Calculated properties

Formula; Case; Functional; Remark; Result
Mo(PF3)6 adsorbed on the Mo(110) surface precovered with 8.0 × 10^14 CO/cm²; simulation cell of 1.75 nm² in the surface plane; RPBE//rev-vdW-DF2; the same calculation in rev-vdW-DF2 missed its lab check on clean surfaces; "Ead (negative = bound) 0.39 eV; change in adsorption energy relative to the clean surface (positive = weaker binding) 0.02 eV"
SiMe4 adsorbed on fluorinated rutile TiO2(110), with 5.2 terminal F and 5.2 bridging F per nm²; coverage 0.87 per nm², intact; rev-vdW-DF2//r2SCAN+rVV10; "not checked against measurements; depends on the slab's thickness; the surface is metastable, as it has a lower form"; energy of adsorption, negative when adsorption is favorable -0.28 eV
Cl(ads) on NbSi2(10-12) (Si termination, CH3O precoverage 7.8 nm⁻²); simulation cell of 1.53 nm² in the surface plane; rev-vdW-DF2; "this method missed its lab check on clean surfaces; the surface itself rearranges; the layer rearranges into a higher form than its reference, and a lower one may exist"; "Ead (negative = bound) -2.96 eV; change in adsorption energy relative to the clean surface (positive = weaker binding) 0.77 eV"
SiMe3Cl adsorbed on α-quartz SiO2(0001) with 9.7 F per nm²; molecularly adsorbed at 0.70 per nm²; HSE06-D3//r2SCAN+rVV10; not checked against measurements; energy of adsorption, negative when adsorption is favorable -0.34 eV
N2H4 on the TMM-covered Ru(10-15) surface (2.2 TMM nm⁻²); 1.35 nm² cell, tmm: trimethylenemethane; optB88-vdW//rev-vdW-DF2; "the same calculation in rev-vdW-DF2 missed its lab check on clean surfaces; the layer rearranges into a lower form than its reference; the layer has a lower arrangement that the search missed; the search may have missed a lower arrangement of the layer"; Ead (negative = bound) -1.82 eV
ZrCp(NMe2)3 adsorbed on GaN(0001), with NH2 on three in four of the top Ga atoms and NH3 on the rest; coverage 0.95 per nm², intact; rev-vdW-DF2//r2SCAN+rVV10; "not checked against measurements; the slab has an unscreened polarization field"; energy of adsorption, negative when adsorption is favorable -0.65 eV
hexafluoroacetylacetone (enol) adsorbed on a free monolayer of WSe2; molecularly adsorbed at 0.66 per nm²; ωB97M-V//r2SCAN+rVV10; not checked against measurements; energy of adsorption, negative when adsorption is favorable -0.65 eV
HF adsorbed on Si-terminated PtSi(011) (axes b < a < c) precovered with 5.1 F per nm²; 1.58 nm² cell; rev-vdW-DF2; this method missed its lab check on clean surfaces; "Ead (negative = bound) -0.24 eV; change in adsorption energy relative to the clean surface (positive = weaker binding) -0.01 eV"